First-principles data

substrate-free HfO2 film 8 cation layers thick, cut parallel to the (011) plane of the monoclinic P21/c crystal, each face with 3 O exchanged for NH per 37 Å²; r2SCAN on r2SCAN+rVV10 geometries (remark: not checked against measurements); surface formation energy (mean of both faces, relative to the crystal and free NH3 and H2O at 0 K) 2.99 J m⁻²; E_rel w.r.t. bulk monoclinic P21/c, NH3(g) and H2O(g) at 0 K 869.6 meV per cation; energy of reaction of the bare film with NH3 to release H2O, per O replaced by NH (exothermic if negative) 0.960 eV
a free-standing (011) film of 3 cation layers cut from monoclinic (P21/c) ZrO2, bare; r2SCAN+rVV10 (remark: not checked against measurements); surface formation energy (mean of both faces) 1.89 J m⁻²; relative energy with the bulk monoclinic (P21/c) phase set to zero 1490.1 meV per cation; abs(E_vac(top face) − E_vac(bottom face)) 0.65 eV
free-standing (001) slab of polar orthorhombic (Pca21) Hf0.5Zr0.5O2 with 6 cation layers, polar axis c, Hf and Zr in alternate planes, with 1 × (O replaced by N on the positive face and O replaced by F on the negative face) per 26 Å² cell; LDA on r2SCAN+rVV10 geometries (remark: not checked against measurements); surface formation energy (mean of both faces, relative to the crystal and free HF and NH3 and H2O at 0 K) 2.36 J m⁻²; energy relative to the bulk monoclinic (P21/c) phase and free HF and NH3 and H2O at 0 K 692.7 meV per cation; energy of the uncleaved crystal above the bulk monoclinic phase (space group P21/c) 43.9 meV per cation; vacuum level of the positively polarized surface relative to the negatively polarized surface 0.35 eV
6-cation-layer free-standing (11-20) slab of hexagonal wurtzite ZnO (P63mc), bare surfaces; LDA on r2SCAN+rVV10 geometries (remark: not checked against measurements); surface formation energy (mean of both faces) 1.22 J m⁻²; energy difference ΔE relative to the bulk P63mc wurtzite polymorph 368.6 meV per cation; abs(E_vac(top face) − E_vac(bottom face)) 0.01 eV